r2SCAN run on Mg5Ag6In (space group Immm) finished: mean atomic volume = 18.2 Å³ per atom
r²SCAN+U run on K2TlPu3O12 (space group R-3m) finished: mean atomic volume = 17.3 Å³ per atom
r2SCAN run on PtAu2Sn4 (space group C2/m) finished: mean atomic volume = 23.1 Å³ per atom
r2SCAN run on BaCu2Si (space group Pmmn) finished: mean atomic volume = 21.1 Å³ per atom
r²SCAN+rVV10 run on Cs2ThSnTe4 (space group P2/m) finished: mean atomic volume = 41.2 Å³ per atom
r2SCAN run on Nb4WMo (space group Cmmm) finished: mean atomic volume = 17.2 Å³ per atom
r2SCAN run on La8Rh5Au (space group I-4) finished: mean atomic volume = 26.6 Å³ per atom
r2SCAN run on PdPt2Zn4 (space group I4/mmm) finished: mean atomic volume = 15.4 Å³ per atom